HSE06+D3(BJ) gives the neutral tellurium self-interstitial (Te_{i}) in InGa3Te3S (space group No. 156) (32-site supercell) a computed widest gap near the Fermi level of 1.086 eV and a computed gap between filled and empty levels of 1.086 eV.
MACE-MPA-0 (machine-learned potential) predicts that SrAs2Se3S (space group P1) has an energy of formation of -0.65 eV per atom.
In experiments on undoped HgO (Pnma), the band gap is 2.2 eV. MN15-L predicts that selenium on the oxygen site (Se_{O}) in montroydite (HgO) (space group No. 62) (sublattice concentration 1/16) has a computed widest gap near the Fermi level of 1.459 eV and a computed gap between filled and empty levels of 1.459 eV.
HSE06 predicts that a (11-20) slab of CaHSBr (space group No. 186) (8.7-Å-thick slab) has a surface energy of 0.29 J/m².